compound & system & functional & remark & initial-state Ga 1s core-level shift (CLS) from the mean Ga binding energy in the defect-free film [eV] & initial-state chemical shift of the Ga 1s XPS binding energy from the same atom's defect-free value [eV] \\
\hline
amorphous gallium zinc oxide with an atomic Ga:Zn ratio of 5:1 & Ga atom (bonded to 5 O; 3.96 Å from the defect) at an O vacancy (charge 0; the missing O was bonded to 3 Ga; nearest metals Ga at 1.2 Å, Ga at 1.7 Å, Ga at 2.6 Å, Ga at 3.1 Å and Ga at 3.1 Å) & r2SCAN & not checked against measurements; a learned potential made the glass; includes a lasting rearrangement of the glass; with the core hole its sign may differ & 0.09 & -0.18 \\
amorphous indium gallium oxide with an atomic In:Ga ratio of 1:5 & Ga atom (bonded to 4 O; 3.26 Å from the defect) at an O vacancy (charge 0; the missing O was bonded to 3 Ga; nearest metals Ga at 1.4 Å, Ga at 1.7 Å, Ga at 2.8 Å, Ga at 3.1 Å and Ga at 3.3 Å) & r2SCAN & not checked against measurements; a learned potential made the glass; includes a lasting rearrangement of the glass; with the core hole its sign may differ & 0.02 & 0.10 \\
amorphous In-Ga-Zn-O (In:Ga:Zn = 2:3:1) & Ga atom (bonded to 4 O and 1 H; to 4 O without the defect; 1.94 Å from the defect) at an O vacancy with one H 2.6 Å away (charge -1; as H on metal; the missing O was bonded to 3 In; the metals nearest to the vacant site are In at 1.5 Å, In at 2.0 Å, In at 2.3 Å, Ga at 3.1 Å and Zn at 3.2 Å) & r2SCAN & not checked against measurements; a learned potential made the glass; metals trap two of the electrons, and in HSE06 such forms are almost never as stable as charge +1; without the cell's charged background, about 0.2 eV higher per unit of positive charge; with the core hole its sign may differ & -0.22 & -0.17 \\
amorphous In-Ga-Zn-O (In:Ga:Zn = 1:4:1) & Ga atom (bonded to 4 O; 3.24 Å from the defect) at interstitial H (charge +1; as a hydroxyl; nearest metals Ga at 2.4 Å, Ga at 2.4 Å, Ga at 2.7 Å, In at 3.1 Å and Ga at 3.1 Å) & r2SCAN & not checked against measurements; a learned potential made the glass; without the cell's charged background, about 0.2 eV higher per unit of positive charge; with the core hole its sign may differ & -0.10 & 0.04 \\
amorphous gallium zinc oxide with an atomic Ga:Zn ratio of 1:1 & Ga atom (bonded to 4 O; 3.00 Å from the defect) (the lower in shift of 2 such) at interstitial H (charge -1; as a hydroxyl; nearest metals Zn at 2.2 Å, Zn at 2.4 Å, Ga at 2.5 Å, Ga at 3.0 Å and Ga at 3.0 Å) & r2SCAN & not checked against measurements; a learned potential made the glass; metals trap two of the electrons; includes a lasting rearrangement of the glass; without the cell's charged background, about 0.2 eV higher per unit of positive charge; with the core hole its sign may differ & 0.09 & 0.19 \\
amorphous gallium zinc oxide with an atomic Ga:Zn ratio of 2:1 & Ga atom (bonded to 5 O; to 4 O without the defect; 3.81 Å from the defect) at an O vacancy (charge 0; the missing O was bonded to 3 Ga; nearest metals Ga at 1.4 Å, Ga at 1.9 Å, Ga at 2.7 Å, Zn at 3.2 Å and Ga at 3.5 Å) & r2SCAN & not checked against measurements; a learned potential made the glass; with the core hole its sign may differ & -0.10 & -0.42 \\
amorphous Ga2O3 & Ga atom (bonded to 4 O; 3.85 Å from the defect) at interstitial H (charge -1; as a hydroxyl; nearest metals Ga at 2.4 Å, Ga at 2.4 Å, Ga at 2.6 Å, Ga at 2.6 Å and Ga at 2.6 Å) & r2SCAN & not checked against measurements; a learned potential made the glass; metals trap two of the electrons; includes a lasting rearrangement of the glass; without the cell's charged background, about 0.2 eV higher per unit of positive charge; with the core hole its sign may differ & 0.02 & -0.10 \\